[SevenNet-0 (machine-learned potential)] Hf5Te4 (I4/m), tungsten at the hafnium position (13-fold site), on 1 of 15 sublattice sites: substitution energy = 1.72 eV
[DFT (r2SCAN)] BaAg2SnSe3Te (P1), cadmium at the silver position (site 1 of 2), on 1 of 8 sublattice sites: substitution energy = 0.26 eV
[r2SCAN+SOC] Ga7AlN6P2 (Cm), carbon at the phosphorus position (next to 1 Al and 3 Ga), on 1 of 4 sublattice sites (remark: doubtful: it includes the strain energy of another functional's geometry): substitution energy = 0.98 eV
[r2SCAN+D3(BJ)] ordered GaTe0.25Se0.75 (Pmn21), aluminum at the gallium position (site 3 of 4), on 1 of 16 sublattice sites: substitution energy = -0.33 eV
[SCAN+rVV10] Cu6InO8 (I4/mmm), sulfur at the oxygen position, on 1 of 16 sublattice sites (remark: doubtful: it includes the strain energy of another functional's geometry): substitution energy = 2.50 eV
[N12] C15 TiCo2, niobium at the cobalt position, on 1 of 16 sublattice sites: substitution energy = 0.75 eV
[mBEEF] CaYAgS3 (C2/m), arsenic at the sulfur position (next to 4 Ag and 2 Y), on 1 of 18 sublattice sites (remark: doubtful: it includes the strain energy of another functional's geometry): substitution energy = 1.81 eV
[optPBE-vdW] Au3Ag12Cu (P4/mmm), mercury at the gold position (site 1 of 2), on 1 of 6 sublattice sites (remark: doubtful: it includes the strain energy of another functional's geometry): substitution energy = 0.34 eV
[MACE-MPA-0 (machine-learned potential)] Tb2NiAs2 (P63/mmc), cobalt at the nickel position, on 1 of 6 sublattice sites: substitution energy = 0.64 eV
[DFT (r2SCAN)] InGaAl2N4 (I-42m), magnesium at the aluminum position, on 1 of 8 sublattice sites: substitution energy = 3.18 eV
[DFT (LDA)] Y2Cr2CSi2 (C2/m), antimony at the silicon position, on 1 of 8 sublattice sites (remark: doubtful: it includes the strain energy of another functional's geometry): substitution energy = 0.76 eV
[hybrid DFT (HSE06)] Ta2Co (I4/mcm), titanium at the tantalum position, on 1 of 16 sublattice sites: substitution energy = 0.11 eV
[hybrid DFT (HSE06)] AgAlSe2 (P-4m2), cadmium at the silver position, on 1 of 8 sublattice sites (remark: doubtful: it includes the strain energy of another functional's geometry): substitution energy = 0.99 eV
[hybrid DFT (HSE06)] La3Al2 (P4/mbm), calcium at the lanthanum position (6-fold site), on 1 of 18 sublattice sites (remark: doubtful: it includes the strain energy of another functional's geometry): substitution energy = 0.55 eV
[r2SCAN+rVV10] NiB (Cmcm), S substituting for B, 1 in 12: substitution energy = 2.88 eV
[SevenNet-l3i5 (machine-learned potential)] CoPtGe2 (P21/m), Fe substituting for Co, 1 in 8: substitution energy = 0.18 eV
[DFT (r2SCAN)] LiMgH3 (R-3), cadmium at the lithium position, on 1 of 8 sublattice sites: substitution energy = 3.30 eV
[hybrid DFT (HSE06)] YNiAu (P21/c), indium at the gold position, on 1 of 8 sublattice sites: substitution energy = 0.24 eV
[hybrid DFT (HSE06)] ordered Sn0.6Ge0.4 (Cm), indium at the germanium position (next to 3 Ge and 1 Sn), on 1 of 12 sublattice sites: substitution energy = 0.05 eV
[DFT (r2SCAN)] LaRh6Sn4 (P-6m2), lead at the tin position (9-fold site), on 1 of 12 sublattice sites: substitution energy = 1.32 eV
[DFT (r2SCAN)] Sr2CuSi (R3m), calcium at the strontium position (site 2 of 2), on 1 of 26 sublattice sites: substitution energy = -0.06 eV
[optB88-vdW] Nb3V2C2N3 (P3m1), molybdenum at the niobium position (site 1 of 3), on 1 of 12 sublattice sites (remark: doubtful: it includes the strain energy of another functional's geometry): substitution energy = 0.20 eV
[DFT (PBEsol)] Zr4Bi3 (I-43d), antimony at the bismuth position, on 1 of 12 sublattice sites: substitution energy = -0.82 eV
[r2SCAN-L] Pb5SnS2Te4 (Pm), sodium at the lead position (site 3 of 5), on 1 of 10 sublattice sites (remark: doubtful: it includes the strain energy of another functional's geometry): substitution energy = -0.57 eV
[SCAN+rVV10] HfTaNb2C4 (R3m), phosphorus at the carbon position (next to 3 Hf and 3 Nb), on 1 of 16 sublattice sites (remark: doubtful: it includes the strain energy of another functional's geometry): substitution energy = 1.36 eV
[hybrid DFT (HSE06)] Ru3CoAgAl5 (Cm), Ni substituting for Ru (next to 1 Ag, 7 Al, 2 Co and 4 Ru), 1 in 9 (remark: doubtful: it includes the strain energy of another functional's geometry): substitution energy = 1.06 eV
[r2SCAN+D3(BJ)] MgCd2STe2 (P3m1), mercury at the cadmium position (next to 3 S and 1 Te), on 1 of 8 sublattice sites: substitution energy = 1.04 eV
[DFT (PBEsol)] PdCo2NiGe2 (P3m1), Pt substituting for Ni, 1 in 6: substitution energy = 0.27 eV
[optB88-vdW] MgLaRhGe2 (I-4m2), barium at the lanthanum position, on 1 of 5 sublattice sites (remark: doubtful: it includes the strain energy of another functional's geometry): substitution energy = 1.05 eV
[DFT (PBEsol)] YbBr2 (Pbcn), Lu substituting for Yb, 1 in 8 (remark: doubtful: a missing or small moment may come from starting with too little spin, or none): substitution energy = 2.07 eV
[MACE-MPA-0 (machine-learned potential)] CaAg3Ga2 (P6/mmm), Al substituting for Ga, 1 in 12: substitution energy = 0.00 eV
[DFT (LDA)] Ni3Al2 (Fdd2), palladium at the nickel position (site 1 of 2), on 1 of 18 sublattice sites (remark: doubtful: it includes the strain energy of another functional's geometry): substitution energy = -0.21 eV